ordered Mg0.625Cd0.375Se (space group P222, orthorhombic); WC; V/N 27.0 Å³ per atom